DFT results

| crystal | space group | theory | remark | magnetization M [μB/atom] |
|---|---|---|---|---|
| barium lanthanum manganese silicide (BaLa₂Mn₆Si₆) | I4/mmm | r2SCAN | - | 0.00 |
| AsCuGeS | Pmm2 | r2SCAN | - | 0.00 |
| Rh-Pd compound Rh₃Pd₂ | R-3m | r2SCAN+rVV10 | - | 0.00 |
| MnP-type RhSi | - | r2SCAN | - | 0.00 |
| MgZn2O3 | Cmc21 | HSEsol | - | 0.00 |
| CdCs₃Eu₄Mo₈O₃₂ | P1 | r2SCAN | the magnetic order is undecided | 0.52 |
| scandium nickel phosphide (Sc₂Ni₁₂P₇) | P-6 | r2SCAN | - | 0.00 |
| manganese iron carbide (Mn₄FeC₂) | C2 | r2SCAN | - | 0.50 |
| Cs16SeF15 | Fm-3m | r2SCAN | the magnetic order is undecided | 0.03 |
| MgZn11Mo12O48 | C2 | r2SCANh | - | 0.00 |
| Li-Zn-Ga compound LiZn₃Ga | Cmcm | r2SCAN+rVV10 | - | 0.00 |
| lanthanum palladium oxide (La₄PdO₈) | Cmmm | r2SCAN+U+rVV10 | - | 0.00 |